{"formula": "Ga2S3", "sg": "P-31m", "xc": "rev-vdW-DF2", "magnetic moment [μB per atom]": 0.00}
{"formula": "InMoO4", "sg": "Cmmm", "xc": "r2SCAN+U", "remark": "the magnetic order is undecided", "magnetic moment [μB per atom]": 0.17}
{"formula": "Ra2P2S6", "sg": "P-3m1, No. 164", "xc": "r2SCAN+rVV10", "magnetic moment [μB per atom]": 0.00}
{"formula": "Cr2Hf2VReO16", "sg": "P-1", "xc": "r2SCAN+rVV10", "magnetic moment [μB per atom]": 0.00}
{"formula": "Co2O3", "sg": "Pbcn, No. 60", "xc": "r2SCAN", "magnetic moment [μB per atom]": 0.00}
{"formula": "BaTiO3", "sg": "P6_3/mmc, No. 194", "xc": "r2SCAN", "magnetic moment [μB per atom]": 0.00}
{"formula": "TaW3C4", "sg": "P-6m2", "xc": "r2SCAN", "magnetic moment [μB per atom]": 0.00}
{"formula": "Mg5RhPd5Pb", "sg": "P4/mmm, No. 123", "xc": "r2SCAN", "magnetic moment [μB per atom]": 0.00}
{"formula": "TiTa2O7", "sg": "P-1, No. 2", "xc": "HSE06", "magnetic moment [μB per atom]": 0.00}
{"formula": "SnSiO2F4", "sg": "P-1", "xc": "r2SCAN+rVV10", "magnetic moment [μB per atom]": 0.00}
{"formula": "thiospinel CuRh2S4", "xc": "r2SCAN", "magnetic moment [μB per atom]": 0.00}
{"formula": "orthorhombic MnAl6", "xc": "r2SCAN", "magnetic moment [μB per atom]": 0.00}